Computed values

IrRu$_2$Zr$_3$ (P4/mmm, #123)
functional: v2-sregTM
theoretical E$_g$: 0.00 eV

B$_3$W$_2$ (Cmcm, #63)
functional: hybrid DFT (HSE06)
theoretical E$_g$: 0.00 eV

Ga$_4$LaMg (F$\bar{4}$3m, #216)
functional: HSE12
theoretical E$_g$: 0.00 eV

HfNi4Ag (F-43m)
functional: hybrid DFT (HSE06)
theoretical E$_g$: 0.00 eV

AuCd$_2$In$_2$Rh (P4mm, #99), 1 + 1 superlattice
functional: PBEsol+DMFT
theoretical E$_g$: 0.00 eV

Ir$_5$Ta$_6$W (Cmmm, #65)
functional: DFT-PBEsol
theoretical E$_g$: 0.00 eV

TaNbCo6 (P4/mmm), 1 + 1 superlattice
functional: MS2
theoretical E$_g$: 0.00 eV

gadolinium indate (GdInO$_3$) (P$\bar{3}$m1, #164), 2 + 2 superlattice
functional: DSH
theoretical E$_g$: 3.47 eV

ordered Cs$_{0.5}$Na$_{0.5}$ZnAs (P4mm, #99)
functional: hybrid DFT (HSE06)
theoretical E$_g$: 0.80 eV

Cu$_3$Rh (I4/mmm, #139)
functional: PBEsol+DMFT
theoretical E$_g$: 0.00 eV

Mg3Cd3Se2Te4 (Cm)
functional: r²SCAN0
theoretical E$_g$: 2.94 eV

MoNbSe$_4$ (R3m, #160), 1 + 1 superlattice
functional: PBEsol+DMFT
theoretical E$_g$: 0.00 eV

CuFeO$_4$Sr$_2$ (C2/m, #12), 2 + 2 superlattice
functional: WC
remark: not the ground state
theoretical E$_g$: 0.00 eV

silver indium diselenide (AgInSe$_2$) (Pmn2$_1$, #31)
functional: DFT (r2SCAN)
theoretical E$_g$: 0.00 eV
lab value: AgInSe2 (chalcopyrite, I-42d): band gap = 1.23 eV

ordered In$_2$Te$_{0.25}$Se$_{0.25}$S$_{0.5}$ (Pmm2, #25), 1 + 1 superlattice
functional: DFT-PBEsol
theoretical E$_g$: 0.00 eV

Rb2MnBr4 (I4/mmm)
functional: DD-r²SCANH
remark: not the ground state
theoretical E$_g$: 5.12 eV

BSe, sheet, two layers, turned 180°, Se over a hollow
functional: HSE06+D3
theoretical E$_g$: 3.30 eV

Pd$_2$Ti (I4/mmm, #139)
functional: optPBE-vdW
theoretical E$_g$: 0.00 eV

Ir$_2$Ta$_3$Zr$_3$ (R32, #155)
functional: HSE03
theoretical E$_g$: 0.00 eV

ordered Hf$_{0.25}$Zr$_{0.25}$Ti$_{0.5}$Te$_2$ (P2$_1$/m, #11), 2 + 2 superlattice
functional: vdW-DF2
theoretical E$_g$: 0.00 eV

NaLiTi2S4 (P2/m), 1 + 1 superlattice
functional: DFT (r2SCAN)
theoretical E$_g$: 0.00 eV

ordered Cd$_{0.5}$Hg$_{0.5}$O (Pmma, #51), 1 + 1 superlattice
functional: sX-LDA
theoretical E$_g$: 0.00 eV

STaTe$_3$Zr (P3m1, #156)
functional: DFT (r2SCAN)
theoretical E$_g$: 0.00 eV

Cu$_2$InSn (P$\bar{3}$m1, #164), 4 + 4 superlattice
functional: hybrid DFT (HSE06)
theoretical E$_g$: 0.00 eV